| compound | symmetry | functional | E_form [eV atom⁻¹] |
|---|---|---|---|
| CaCoPt2Si2 | Cmmm | DFT (r2SCAN) | -0.83 |